Computed values

BaSbO3 (space group R-3) was studied in HSE06, where its frequency of the lowest Γ-point optical mode (negative values denote imaginary frequencies) equals 14.80 cm^-1.

Within PBEsol, AgHgAsO4 (space group I-4) is found to have a frequency of the lowest Γ-point optical mode (negative values denote imaginary frequencies) of -31.59 cm^-1.

Sr2ThLi2S5 (space group C2/m) was studied in PBEsol, where its frequency of the lowest Γ-point optical mode (negative values denote imaginary frequencies) equals 68.97 cm^-1, its direction-averaged optical dielectric constant equals 5.557 and its n_avg (long-wavelength limit, mean over directions) equals 2.357.

MoNi3 (space group P63/mmc) was studied in EAM (force field), where its frequency of the lowest Γ-point optical mode (negative values denote imaginary frequencies) equals -91.01 cm^-1.

Lu3YO (space group Pm-3m) (external pressure of 0.5 GPa) was studied in HSE06, where its frequency of the lowest Γ-point optical mode (negative values denote imaginary frequencies) equals 84.43 cm^-1.

Within SevenNet-l3i5 (machine-learned potential), Ga3Al2N2Sb3 (space group R3m) is found to have a frequency of the lowest Γ-point optical mode (negative values denote imaginary frequencies) of 21.65 cm^-1.

Within MACE-MPA-0 (machine-learned potential), Nb4GaSi (space group I422) (cell parameters taken from Zr4GaSi) is found to have a frequency of the lowest Γ-point optical mode (negative values denote imaginary frequencies) of 78.53 cm^-1.

Mg2PI (space group R3m) was studied in PBEsol, where its frequency of the lowest Γ-point optical mode (negative values denote imaginary frequencies) equals 40.86 cm^-1, its direction-averaged optical dielectric constant equals 7.505 and its n_avg (long-wavelength limit, mean over directions) equals 2.740.

Within PBEsol, Na2GeBr2Cl2 (space group Cmmm) (under uniaxial strain of +1% in the [010] direction) is found to have a frequency of the lowest Γ-point optical mode (negative values denote imaginary frequencies) of 40.26 cm^-1, a direction-averaged optical dielectric constant of 3.656 and a n_avg (long-wavelength limit, mean over directions) of 1.912.

Within r2SCAN, Hf4InGa (space group C2/m) is found to have a frequency of the lowest Γ-point optical mode (negative values denote imaginary frequencies) of 43.19 cm^-1.

RuCuAl (space group Cmcm) was studied in MACE-MPA-0 (machine-learned potential), where its frequency of the lowest Γ-point optical mode (negative values denote imaginary frequencies) equals -56.54 cm^-1.

Within PBEsol, Co2CuAl (space group I4/mmm) is found to have a frequency of the lowest Γ-point optical mode (negative values denote imaginary frequencies) of 173.3 cm^-1.

tetragonal BaO2 (space group I4/mmm) was studied in r2SCAN+D3(BJ)-ATM, where its frequency of the lowest Γ-point optical mode (negative values denote imaginary frequencies) equals 173.0 cm^-1, its direction-averaged optical dielectric constant equals 3.367, its n_avg (long-wavelength limit, mean over directions) equals 1.835 and its birefringence (ne − no) equals 0.075. Measurements on it find a refractive index of 1.775 (at 589 nm, middle principal value).

Fe6Co4MnNi (space group C2/m) was studied in PET-OMat-S (machine-learned potential), where its frequency of the lowest Γ-point optical mode (negative values denote imaginary frequencies) equals 88.28 cm^-1.

Within PBEsol, Ca2In3GaTe8 (space group Pm) ((010) biaxial strain, ε∥ = +3.6%, ε⊥ = 0) is found to have a frequency of the lowest Γ-point optical mode (negative values denote imaginary frequencies) of 18.00 cm^-1.

Rb4AuBr2Cl (space group P2/m) was studied in PBEsol, where its frequency of the lowest Γ-point optical mode (negative values denote imaginary frequencies) equals 28.18 cm^-1, its direction-averaged optical dielectric constant equals 2.823 and its n_avg (long-wavelength limit, mean over directions) equals 1.680.

Within MACE-MPA-0 (machine-learned potential), Sc2NiGa3 (space group P3m1) is found to have a frequency of the lowest Γ-point optical mode (negative values denote imaginary frequencies) of 112.2 cm^-1.

Within PET-OMat-S+D3(BJ) (machine-learned potential), SrZnAsI (space group R-3m) is found to have a frequency of the lowest Γ-point optical mode (negative values denote imaginary frequencies) of 28.07 cm^-1.

Within HSE06, Cs2MnCl5Br (space group I4mm) is found to have a frequency of the lowest Γ-point optical mode (negative values denote imaginary frequencies) of 41.64 cm^-1.

NbCo4Al (space group F-43m) (under uniaxial strain of +0.75% in the [001] direction) was studied in MACE-MPA-0 (machine-learned potential), where its frequency of the lowest Γ-point optical mode (negative values denote imaginary frequencies) equals 15.17 cm^-1.

In3Al3Sb2As4 (space group P3m1) (at 2 GPa) was studied in HSE06, where its frequency of the lowest Γ-point optical mode (negative values denote imaginary frequencies) equals 30.66 cm^-1.

Within PBEsol, InBNP (space group P3m1) (external pressure of 7.5 GPa) is found to have a frequency of the lowest Γ-point optical mode (negative values denote imaginary frequencies) of 121.5 cm^-1.

Hg2AsI2 (space group P-1) (at 4 GPa) was studied in rVV10, where its frequency of the lowest Γ-point optical mode (negative values denote imaginary frequencies) equals 26.71 cm^-1.

β-Ag2CdI4 (space group I-42m) (+2.4% biaxial strain parallel to (100)) was studied in r2SCAN+D4, where its frequency of the lowest Γ-point optical mode (negative values denote imaginary frequencies) equals 27.49 cm^-1, its direction-averaged optical dielectric constant equals 4.388 and its n_avg (long-wavelength limit, mean over directions) equals 2.095.